Computed values

- cesium chromium telluride (Cs₄CrTe₄) in I-42m, no. 121: GAM net spin moment 0.2 μB per atom
- FeSi in Pm-3m, Hf substituting for Fe, 1 in 16: r²SCAN density of states within about 0.4 eV of the Fermi energy 0.378 states/eV per atom, spin polarization around the Fermi energy 29.72 %, net spin magnetic moment per cell 2.768 μ_B, maximum atom-resolved spin moment 0.421 μ_B
- WB4 in P63/mmc, (10-10) surface, 7.6 Å film: HSE06 (remark: doubtful: it includes the strain energy of another functional's geometry) surface formation energy 3.2 J/m²
- mercury zinc selenide (HgZn₂Se₃) in Cc, no. 9, (010)-oriented surface, d_slab = 18.5 Å: OFR2 (remark: doubtful: it includes the strain energy of another functional's geometry) surface formation energy 0.3 J/m²
- CsAuSe2S in C2/c, (001) surface, 3.5 Å film: optB88-vdW E_vac − E_VBM 4.9 eV
- spinel Mg₂O₄V, Cl incorporated on the O sublattice (Cl_O), 1 of 16 replaced: PBEsol+U density of states within about 0.4 eV of the Fermi energy 0.150 states/eV per atom, spin polarization around the Fermi energy 100 %, net spin magnetic moment per cell 5 μ_B, maximum atom-resolved spin moment 1.840 μ_B
- NaTlCdTe2 in C2/m, neutral Tl vacancy, 30-atom cell: PBEsol computed largest spacing between adjacent energy levels near the Fermi level 1.077 eV, computed ε(lowest unoccupied) − ε(highest occupied) 0.000 eV
- titanium molybdenum silicide (TiMoSi₄) in C2/m, no. 12: r²SCAN computed band-gap energy 0.0 eV
- Co-In compound CoIn₂ in Fddd, no. 70, (100)-oriented surface, d_slab = 3.9 Å: HISS (remark: doubtful: it includes the strain energy of another functional's geometry) surface formation energy 0.1 J/m²
- ScCuAg4 in R3m: PET-MAD-S 1.6 (machine-learned potential) (remark: doubtful: the cell and its end members may not have kept one structure) ΔH_mix relative to ScCu₅ (F-43m) and ScAg₅ (F-43m) 7.600 meV atom⁻¹
- MgHfZnCd in Pmmm: PET-OMat-S (machine-learned potential) ΔH_mix relative to MgHfZn₂ (P4/mmm) and MgHfCd₂ (P4/mmm) 24.45 meV atom⁻¹
- Mg-Au-In compound Mg₃Au₂In in Pmc2₁, no. 26, (110)-oriented surface, d_slab = 7.9 Å: PET-MAD-S 1.6 (machine-learned potential) surface formation energy 1.0 J/m²
- Mg-Zr-Rh compound Mg₂ZrRh in I4/mmm, no. 139, (100)-oriented surface, d_slab = 10.7 Å: HSE06 computed band-gap energy 0.0 eV
- Sr2MnGe2OS6 in P-421m: GW (G₀W₀@r2SCAN) (remark: not the ground state) computed largest spacing between adjacent energy levels near the Fermi level 3.667 eV, computed ε(lowest unoccupied) − ε(highest occupied) 3.667 eV; vs experiment: band gap = 3.51 eV (tetragonal)
- Cd₂Cs₂Po₂S in C2/m, no. 12: PBEsol lowest optical phonon frequency at Γ (imaginary shown as negative) 30.79 1/cm
- β-manganese tetraborate: HSE06 computed largest spacing between adjacent energy levels near the Fermi level 6.064 eV, computed ε(lowest unoccupied) − ε(highest occupied) 6.064 eV, maximum atom-resolved spin moment 4.604 μ_B